| crystal | space group | method | ΔH_f [eV atom⁻¹] |
|---|---|---|---|
| WMoRhPt | Pmmm, No. 47 | GAM | -0.11 |